r2SCAN + spin-orbit coupling run on Sr3BiAs [#59] (remark: The undoped crystal's own electrons and holes change the coefficient by 10 μV/K or more up to 10¹⁹ per cm³ at 900 K, and the second set's often at heavier doping and lower temperature too. Those values hang on the gap, and on giving electrons and holes the same relaxation time. r2SCAN usually makes a gap too narrow. HSE06 gives these bands a gap of 0.89 eV) finished: intrinsic Seebeck coefficient along the a axis at 600 K = -109 uV/K, intrinsic Seebeck coefficient along the a axis at 900 K = -40 uV/K, undoped b-axis Seebeck coefficient at 600 K = 248 uV/K, undoped b-axis Seebeck coefficient at 900 K = 152 uV/K, Seebeck coefficient S_c of the undoped material at 600 K = -753 uV/K, Seebeck coefficient S_c of the undoped material at 900 K = -634 uV/K
DFT-r2SCAN run on HfTi3N4 [Pm-3m], at 300 K finished: median phonon MFP for thermal transport = 130 nm, v_median of heat-carrying phonons = 3.7 km s⁻¹, median relaxation time of heat-carrying phonons = 35 ps
DFT-r2SCAN run on Ca3InN3 [Cmcm] finished: Ca RMS displacement per axis at 0 K = 0.048 Å, In RMS displacement per axis at 0 K = 0.037 Å, N RMS displacement per axis at 0 K = 0.061 Å
r2SCAN+rVV10 run on beta-technetium trichloride, calculated at 600 K finished: median heat-carrier speed in the most thermally conductive direction = 2.5 km s⁻¹, κ-weighted median phonon lifetime for transport along the most conductive direction = 6.6 ps
DFT-r2SCAN run on Ag2MgF8 [#14] finished: average vibrational frequency of the silver atoms = 201 cm⁻¹, average vibrational frequency of the magnesium atoms = 317 cm⁻¹, average vibrational frequency of the fluorine atoms = 302 cm⁻¹
DFT-HSE06 run on Ag2HgSI2 [#36] finished: ε_∞ = 5.12, RI = 2.26, birefringence = 0.146, reflectance in the transparent region below the gap = 0.150, α_el = 25.4 Å³ per formula unit
HSE06 + spin-orbit coupling run on Ba3Mg2Sb4 [#12], n-type carriers finished: maximum PF/τ at 300 K = 5.3 ×10¹⁰ W/(m K² s), maximum PF/τ at 600 K = 9.3 ×10¹⁰ W/(m K² s), maximum PF/τ at 900 K = 13 ×10¹⁰ W/(m K² s)
DFT-r2SCAN run on PrHo3S6 [#11] finished: mass-specific isochoric heat capacity at 298 K = 0.279 J/(g K)
DFT-r2SCAN run on half-Heusler zirconium nickel tin finished: frequency of the most intense Raman mode = 226 cm⁻¹, percentage contribution of the strongest mode to the total integrated Raman intensity = 67, Raman scattering efficiency S of the strongest mode = 4000 ×10⁻⁹ per cm per sr, Raman scattering efficiency dS/dΩ summed over all modes = 6000 ×10⁻⁹ per cm per sr, average electronic permittivity ε_el = 19.31
r2SCAN+rVV10 run on yttrium(III) bromide [#148] finished: average vibrational frequency of the yttrium atoms = 149 cm⁻¹, average vibrational frequency of the bromine atoms = 103 cm⁻¹
DFT-r2SCAN run on hafnium sulphate [#62] finished: Hf RMS displacement per axis at 298 K = 0.066 Å, S RMS displacement per axis at 298 K = 0.070 Å, O RMS displacement per axis at 298 K = 0.112 Å
DFT-r2SCAN run on MgPtF6 [#148] finished: vibrational Helmholtz free energy at 50 K = 60 meV/atom, vibrational Helmholtz free energy at 100 K = 58 meV/atom, vibrational Helmholtz free energy at 200 K = 47 meV/atom, vibrational Helmholtz free energy at 298 K = 29 meV/atom, vibrational Helmholtz free energy at 600 K = -66 meV/atom, vibrational Helmholtz free energy at 1000 K = -247 meV/atom